When Hf2NbVN4 in P-1 (ordered, space group P-1, 80% unlike pairs) is calculated with mBEEF, the density of states within about 0.4 eV of the Fermi energy is 0.212 states/eV per atom.